| Crystal | Space group | System | Theory | Remark | Energy difference ΔE with respect to the Pnnm phase [meV/atom] |
|---|---|---|---|---|---|
| InS | Pnnm | started as P21/c | MACE-MPA-0 (machine-learned potential) | - | 0.00 |
| FeSe2 | P63/mmc | - | DFT-LDA | doubtful: it includes the strain energy of another functional's geometry | 257.9 |
| fluorite-type SrCl2 | Fm-3m | started as fluorite | GGA-PBEsol | - | -56.76 |
| CoSb2 (cobalt diantimonide) | No. 205 | - | r2SCAN meta-GGA | doubtful: it includes the strain energy of another functional's geometry | 172.1 |